Calculated properties

r2SCAN meta-GGA gives MnTaTe in #216 a V/N of 17.5 A^3/atom. r2SCAN meta-GGA predicts that Y$_2$FeOs$_3$Si$_4$ in #115 has a net magnetization of 0.00 μB/atom.